r2SCAN, from the optical spectrum gives Li$_{2}$AuZn (F-43m) a free-carrier plasma frequency ω$_{p}$ of 7.60 eV.
r2SCAN, from the optical spectrum gives YPd2Ga3 (P6/mmm) (wavelength: 633, thickness: 10) a free-carrier plasma frequency ω$_{p}$ of 5.70 eV.
r2SCAN, from the optical spectrum predicts that Mg$_{3}$B$_{2}$ (P6$_{3}$/mmc) has a free-carrier plasma frequency ω$_{p}$ of 5.22 eV.
r2SCAN+rVV10, from the optical spectrum predicts that calcium diantimonide (P2$_{1}$/m) has a free-carrier plasma frequency ω$_{p}$ of 2.35 eV.
PBEsol, from the optical spectrum gives Pt$_{3}$Ga$_{5}$As (I-4m2) (wavelength: 633, thickness: 10) a free-carrier plasma frequency ω$_{p}$ of 5.74 eV.
r2SCAN, from the optical spectrum predicts that KNb$_{2}$O$_{5}$ (Cmmm) has a free-carrier plasma frequency ω$_{p}$ of 3.81 eV.
PBE, from the optical spectrum predicts that PtAlSi (F-43m) (wavelength: 633, thickness: 10) has a free-carrier plasma frequency ω$_{p}$ of 6.98 eV.
r2SCAN+rVV10, from the optical spectrum predicts that Zr$_{2}$Si$_{2}$AsTe (P4mm) has a free-carrier plasma frequency ω$_{p}$ of 3.82 eV.
r2SCAN, from the optical spectrum gives BaTl$_{2}$In$_{2}$ (I4/mmm) a free-carrier plasma frequency ω$_{p}$ of 4.03 eV.
r2SCAN+rVV10, from the optical spectrum gives Sr$_{3}$Tl$_{2}$Ge (Cmcm) a free-carrier plasma frequency ω$_{p}$ of 2.60 eV.
PBEsol, from the optical spectrum predicts that Hf$_{2}$NCl$_{2}$ (P-3m1) (wavelength: 633, thickness: 10) has a free-carrier plasma frequency ω$_{p}$ of 4.51 eV.
r2SCAN+rVV10, from the optical spectrum predicts that CaY$_{2}$Te$_{7}$ (Cmmm) has a free-carrier plasma frequency ω$_{p}$ of 5.25 eV.
r2SCAN, from the optical spectrum predicts that PtBeSi (F-43m) has a free-carrier plasma frequency ω$_{p}$ of 8.64 eV.
PBEsol, from the optical spectrum predicts that Sr$_{4}$NiAu (Pmc2$_{1}$) (wavelength: 633, thickness: 10) has a free-carrier plasma frequency ω$_{p}$ of 2.45 eV.
PBEsol, from the optical spectrum predicts that CaHf$_{2}$N$_{3}$ (P6$_{3}$/mmc) (wavelength: 633, thickness: 10) has a free-carrier plasma frequency ω$_{p}$ of 4.45 eV.
r2SCAN+rVV10, from the optical spectrum predicts that ordered Ga$_{0.75}$Al$_{0.25}$ (Cm) (wavelength: 633, thickness: 10) has a free-carrier plasma frequency ω$_{p}$ of 4.64 eV.
r2SCAN, from the optical spectrum gives MgPdAl$_{2}$ (Cmcm) a free-carrier plasma frequency ω$_{p}$ of 6.06 eV.
r2SCAN, from the optical spectrum predicts that Au$_{2}$Zn (I4/mmm) has a free-carrier plasma frequency ω$_{p}$ of 8.76 eV.
r2SCAN, from the optical spectrum gives Mg$_{6}$AuGa$_{2}$ (P-62m) a free-carrier plasma frequency ω$_{p}$ of 5.23 eV.
PBEsol, from the optical spectrum predicts that Ba$_{3}$PdGa$_{5}$ (P-62m) (wavelength: 633, thickness: 10) has a free-carrier plasma frequency ω$_{p}$ of 2.88 eV.
r2SCAN+rVV10, from the optical spectrum gives Ca$_{2}$Si$_{2}$I (R-3m) a free-carrier plasma frequency ω$_{p}$ of 4.18 eV.
r2SCAN, from the optical spectrum gives BaIn6 (Cmmm) a free-carrier plasma frequency ω$_{p}$ of 5.66 eV.
r2SCAN, from the optical spectrum predicts that Mg2PdB2 (P63/mmc) has a free-carrier plasma frequency ω$_{p}$ of 5.66 eV.
r2SCAN+rVV10, from the optical spectrum gives IrTeCl (P42/mmc) a free-carrier plasma frequency ω$_{p}$ of 2.05 eV.